Computed values

1. Y5Au2Sb in I4/mcm, neutral Y interstitial, 32-atom cell: DFT (LDA) density of states within about 0.4 eV of the Fermi energy 0.911 states/eV per atom